[r2SCAN meta-GGA] Heusler ScNi2Sn [Fm-3m]: frequency-pressure slope of the highest phonon mode = 3.1 cm-1/GPa, Grueneisen coefficient of the highest-lying vibrational mode = 1.79, γ_min for phonon modes with ω ≥ 50 cm-1 = 1.79, bulk modulus of elasticity = 141 GPa
[HSE06 + SOC] SrMgP2O7 [P21/c], holes (remark: The holes are so heavy that they may hop rather than move in bands, which the calculation assumes): 600 K Seebeck coefficient when doped to 1e+18 carriers per cubic centimeter = 809 uV/K, 600 K Seebeck coefficient when doped to 1e+19 carriers per cubic centimeter = 610 uV/K, 600 K Seebeck coefficient when doped to 1e+20 carriers per cubic centimeter = 412 uV/K, 600 K Seebeck coefficient when doped to 1e+21 carriers per cubic centimeter = 211 uV/K